DFT results

We ran r2SCAN+rVV10 on ZrIBr (space group Cm, no. 8) (temperature: 300) and found that its lattice thermal conductivity along the most conductive direction at 300 K (BTE, r2SCAN) is 13.27 W/(m K), its κ<sub>L</sub> (avg., isotopically pure, 300 K, r2SCAN-BTE) is 8.39 W/(m K), its proportion of heat-carrying phonon scattering due to four-phonon interactions in an r2SCAN BTE calculation at 300 K is 2.7 %, its phonon mean free path at 50% cumulative lattice thermal conductivity at 300 K (BTE, r2SCAN) is 74.2 nm, its aa component of the lattice thermal conductivity tensor at 300 K (BTE with r2SCAN force constants) is 1.08 W/(m K) and its lattice thermal conductivity along the b axis at 300 K (BTE, r2SCAN) is 13.27 W/(m K).

When BaCeAs<sub>2</sub> (space group Fd-3m, no. 227) (temperature: 300) is calculated with r2SCAN+rVV10, the lattice thermal conductivity along the most conductive direction at 300 K (BTE, r2SCAN) is 6.91 W/(m K), the κ<sub>L</sub> (avg., isotopically pure, 300 K, r2SCAN-BTE) is 6.95 W/(m K), the proportion of heat-carrying phonon scattering due to four-phonon interactions in an r2SCAN BTE calculation at 300 K is 8.0 %, the phonon mean free path at 50% cumulative lattice thermal conductivity at 300 K (BTE, r2SCAN) is 39.1 nm, the aa component of the lattice thermal conductivity tensor at 300 K (BTE with r2SCAN force constants) is 6.91 W/(m K) and the lattice thermal conductivity along the b axis at 300 K (BTE, r2SCAN) is 6.91 W/(m K).

We ran DFT (r2SCAN) on Ga<sub>2</sub>SbP (space group I-42d, no. 122) (temperature: 300) and found that its lattice thermal conductivity along the most conductive direction at 300 K (BTE, r2SCAN) is 28.79 W/(m K), its κ<sub>L</sub> (avg., isotopically pure, 300 K, r2SCAN-BTE) is 28.96 W/(m K), its proportion of heat-carrying phonon scattering due to four-phonon interactions in an r2SCAN BTE calculation at 300 K is 12.8 %, its phonon mean free path at 50% cumulative lattice thermal conductivity at 300 K (BTE, r2SCAN) is 309.5 nm, its aa component of the lattice thermal conductivity tensor at 300 K (BTE with r2SCAN force constants) is 28.79 W/(m K) and its lattice thermal conductivity along the b axis at 300 K (BTE, r2SCAN) is 28.79 W/(m K).

We ran DFT (r2SCAN) on MgZn<sub>2</sub>O<sub>3</sub> (space group P3m1, no. 156) (temperature: 300) and found that its lattice thermal conductivity along the most conductive direction at 300 K (BTE, r2SCAN) is 40.50 W/(m K), its κ<sub>L</sub> (avg., isotopically pure, 300 K, r2SCAN-BTE) is 39.73 W/(m K), its proportion of heat-carrying phonon scattering due to four-phonon interactions in an r2SCAN BTE calculation at 300 K is 7.4 %, its phonon mean free path at 50% cumulative lattice thermal conductivity at 300 K (BTE, r2SCAN) is 76.4 nm, its aa component of the lattice thermal conductivity tensor at 300 K (BTE with r2SCAN force constants) is 40.50 W/(m K) and its lattice thermal conductivity along the b axis at 300 K (BTE, r2SCAN) is 40.50 W/(m K).

When Be2PdSe2S (space group P-4m2) (temperature: 300) is calculated with DFT (r2SCAN), the lattice thermal conductivity along the most conductive direction at 300 K (BTE, r2SCAN) is 26.83 W/(m K), the κ<sub>L</sub> (avg., isotopically pure, 300 K, r2SCAN-BTE) is 22.19 W/(m K), the proportion of heat-carrying phonon scattering due to four-phonon interactions in an r2SCAN BTE calculation at 300 K is 6.6 %, the phonon mean free path at 50% cumulative lattice thermal conductivity at 300 K (BTE, r2SCAN) is 72.5 nm, the aa component of the lattice thermal conductivity tensor at 300 K (BTE with r2SCAN force constants) is 26.83 W/(m K) and the lattice thermal conductivity along the b axis at 300 K (BTE, r2SCAN) is 26.83 W/(m K).

We ran r2SCAN+rVV10 on LiGaGe2N4 (space group I-42m) (temperature: 300) and found that its lattice thermal conductivity along the most conductive direction at 300 K (BTE, r2SCAN) is 81.25 W/(m K), its κ<sub>L</sub> (avg., isotopically pure, 300 K, r2SCAN-BTE) is 91.66 W/(m K), its proportion of heat-carrying phonon scattering due to four-phonon interactions in an r2SCAN BTE calculation at 300 K is 1.6 %, its phonon mean free path at 50% cumulative lattice thermal conductivity at 300 K (BTE, r2SCAN) is 254.2 nm, its aa component of the lattice thermal conductivity tensor at 300 K (BTE with r2SCAN force constants) is 81.25 W/(m K) and its lattice thermal conductivity along the b axis at 300 K (BTE, r2SCAN) is 81.25 W/(m K).

When MgAu<sub>2</sub>O<sub>4</sub> (space group C2/c, no. 15) (temperature: 300) is calculated with DFT (r2SCAN), the lattice thermal conductivity along the most conductive direction at 300 K (BTE, r2SCAN) is 7.30 W/(m K), the κ<sub>L</sub> (avg., isotopically pure, 300 K, r2SCAN-BTE) is 5.73 W/(m K), the proportion of heat-carrying phonon scattering due to four-phonon interactions in an r2SCAN BTE calculation at 300 K is 9.6 %, the phonon mean free path at 50% cumulative lattice thermal conductivity at 300 K (BTE, r2SCAN) is 34.9 nm, the aa component of the lattice thermal conductivity tensor at 300 K (BTE with r2SCAN force constants) is 5.01 W/(m K) and the lattice thermal conductivity along the b axis at 300 K (BTE, r2SCAN) is 4.85 W/(m K).

When AgHg2AlTe4 (space group I-42m) (temperature: 300) is calculated with r2SCAN+rVV10, the lattice thermal conductivity along the most conductive direction at 300 K (BTE, r2SCAN) is 0.64 W/(m K), the κ<sub>L</sub> (avg., isotopically pure, 300 K, r2SCAN-BTE) is 0.58 W/(m K), the proportion of heat-carrying phonon scattering due to four-phonon interactions in an r2SCAN BTE calculation at 300 K is 38.0 %, the phonon mean free path at 50% cumulative lattice thermal conductivity at 300 K (BTE, r2SCAN) is 19.2 nm, the aa component of the lattice thermal conductivity tensor at 300 K (BTE with r2SCAN force constants) is 0.64 W/(m K) and the lattice thermal conductivity along the b axis at 300 K (BTE, r2SCAN) is 0.64 W/(m K).

We ran r2SCAN+rVV10 on SnGe<sub>3</sub>Te<sub>4</sub> (space group R3m, no. 160) and found that its lattice thermal conductivity along the most conductive direction at 300 K (BTE, r2SCAN) is 2.51 W/(m K).

When BaCd<sub>2</sub>Sb<sub>2</sub> (space group Pnma, no. 62) (temperature: 300) is calculated with DFT (r2SCAN), the lattice thermal conductivity along the most conductive direction at 300 K (BTE, r2SCAN) is 0.94 W/(m K), the κ<sub>L</sub> (avg., isotopically pure, 300 K, r2SCAN-BTE) is 0.64 W/(m K), the proportion of heat-carrying phonon scattering due to four-phonon interactions in an r2SCAN BTE calculation at 300 K is 12.5 %, the phonon mean free path at 50% cumulative lattice thermal conductivity at 300 K (BTE, r2SCAN) is 7.6 nm, the aa component of the lattice thermal conductivity tensor at 300 K (BTE with r2SCAN force constants) is 0.45 W/(m K) and the lattice thermal conductivity along the b axis at 300 K (BTE, r2SCAN) is 0.94 W/(m K).

When Au<sub>2</sub>SbAsTe<sub>2</sub> (space group P2<sub>1</sub>, no. 4) is calculated with r2SCAN+rVV10, the lattice thermal conductivity along the most conductive direction at 300 K (BTE, r2SCAN) is 4.51 W/(m K).

We ran r2SCAN+rVV10 on BaDyAgTe<sub>3</sub> (space group Cmcm, no. 63) (temperature: 300) and found that its lattice thermal conductivity along the most conductive direction at 300 K (BTE, r2SCAN) is 1.93 W/(m K), its κ<sub>L</sub> (avg., isotopically pure, 300 K, r2SCAN-BTE) is 1.37 W/(m K), its proportion of heat-carrying phonon scattering due to four-phonon interactions in an r2SCAN BTE calculation at 300 K is 11.0 %, its phonon mean free path at 50% cumulative lattice thermal conductivity at 300 K (BTE, r2SCAN) is 21.1 nm, its aa component of the lattice thermal conductivity tensor at 300 K (BTE with r2SCAN force constants) is 1.93 W/(m K) and its lattice thermal conductivity along the b axis at 300 K (BTE, r2SCAN) is 0.94 W/(m K).

When BaZn2O3 (space group Immm) is calculated with DFT (r2SCAN), the lattice thermal conductivity along the most conductive direction at 300 K (BTE, r2SCAN) is 4.31 W/(m K).

We ran DFT (r2SCAN) on LiCu<sub>2</sub>VS<sub>4</sub> (space group P-42m, no. 111) (temperature: 300) and found that its lattice thermal conductivity along the most conductive direction at 300 K (BTE, r2SCAN) is 10.05 W/(m K), its κ<sub>L</sub> (avg., isotopically pure, 300 K, r2SCAN-BTE) is 8.06 W/(m K), its proportion of heat-carrying phonon scattering due to four-phonon interactions in an r2SCAN BTE calculation at 300 K is 15.6 %, its phonon mean free path at 50% cumulative lattice thermal conductivity at 300 K (BTE, r2SCAN) is 80.3 nm, its aa component of the lattice thermal conductivity tensor at 300 K (BTE with r2SCAN force constants) is 10.05 W/(m K) and its lattice thermal conductivity along the b axis at 300 K (BTE, r2SCAN) is 10.05 W/(m K).

When In<sub>7</sub>GaP<sub>8</sub> (space group F-43m, no. 216) is calculated with r2SCAN+rVV10, the lattice thermal conductivity along the most conductive direction at 300 K (BTE, r2SCAN) is 42.55 W/(m K).

When TlAl<sub>3</sub>Te<sub>5</sub> (space group P2<sub>1</sub>3, no. 198) is calculated with DFT (r2SCAN), the lattice thermal conductivity along the most conductive direction at 300 K (BTE, r2SCAN) is 0.52 W/(m K).